DFT results

crystal, symmetry, system, theory, remark, "equilibrium activation energy Q for diffusion via Ni vacancies in the Ni-rich limit, measured from its lowest-energy site [eV]", "activation energy for Al-vacancy-mediated diffusion at equilibrium under Ni-rich conditions, referenced to the most stable site [eV]", "activation energy for Ni-vacancy-mediated diffusion at equilibrium under Al-rich conditions, referenced to the most stable site [eV]", "equilibrium activation energy Q for diffusion via Al vacancies in the Al-rich limit, measured from its lowest-energy site [eV]"
NiAl, Pm-3m, "dissolved Hf, rich limits set by the pure elements or spontaneous vacancies, ignoring other compounds", DFT (r2SCAN), this method missed its lab check; this route is in doubt, 6.75, 2.74, 3.58, 3.80